First-principles data

amorphous InGaZnO_x (In/Ga/Zn molar ratio 2/3/1), O atom (bonded to 1 In, 1 Ga and 1 Zn; 3.54 Å from the defect) at interstitial H (charge -1; as a hydroxyl; nearest metals Zn at 2.4 Å, Ga at 2.6 Å, In at 2.7 Å, In at 2.8 Å and Ga at 3.0 Å) by r2SCAN (remark: not checked against measurements; a learned potential made the glass; it may ionize in a larger cell; metals trap two of the electrons, and in HSE06 such forms are almost never as stable as charge +1; without the cell's charged background, about 0.2 eV higher per unit of positive charge; with the core hole its sign may differ) -> initial-state O 1s core-level binding energy shift relative to the O average in the defect-free film -0.30 eV, change in the atom's initial-state O 1s binding energy on introducing the defect -0.10 eV
amorphous In-Ga-Zn oxide (In:Ga:Zn = 1:4:1), O atom (bonded to 1 In, 1 Ga and 1 Zn; 3.51 Å from the defect) at an O vacancy holding two H (charge +2; as one H on metal and a hydroxyl; the missing O was bonded to 2 Ga and 1 Zn; nearest metals Ga at 1.9 Å, Ga at 2.2 Å, Zn at 2.6 Å, Ga at 3.0 Å and Ga at 3.6 Å) by r2SCAN (remark: not checked against measurements; a learned potential made the glass; without the cell's charged background, about 0.2 eV higher per unit of positive charge; with the core hole its sign may differ) -> initial-state O 1s core-level binding energy shift relative to the O average in the defect-free film -0.22 eV, change in the atom's initial-state O 1s binding energy on introducing the defect 0.02 eV
amorphous InGaZnO_x (In/Ga/Zn molar ratio 5/1/3), O atom (bonded to 3 In and 1 Zn; to 2 In and 2 Zn without the defect; 3.73 Å from the defect) at an O vacancy (charge +2; the missing O was bonded to 1 In, 1 Ga and 1 Zn; nearest metals Ga at 1.8 Å, Zn at 2.1 Å, In at 2.4 Å, Zn at 3.3 Å and In at 3.4 Å) by r2SCAN (remark: not checked against measurements; a learned potential made the glass; without the cell's charged background, about 0.2 eV higher per unit of positive charge; with the core hole its sign may differ) -> initial-state O 1s core-level binding energy shift relative to the O average in the defect-free film 0.07 eV, change in the atom's initial-state O 1s binding energy on introducing the defect 0.33 eV
amorphous In-Zn-O with In:Zn = 5:1, O atom (bonded to 2 In and 2 Zn; 3.19 Å from the defect) at an O vacancy (charge 0; the missing O was bonded to 2 In and 1 Zn; nearest metals Zn at 1.7 Å, In at 2.1 Å, In at 2.5 Å, Zn at 2.7 Å and In at 3.0 Å) by r2SCAN (remark: not checked against measurements; a learned potential made the glass; it may ionize in a larger cell; with the core hole its sign may differ) -> initial-state O 1s core-level binding energy shift relative to the O average in the defect-free film 0.11 eV, change in the atom's initial-state O 1s binding energy on introducing the defect 0.37 eV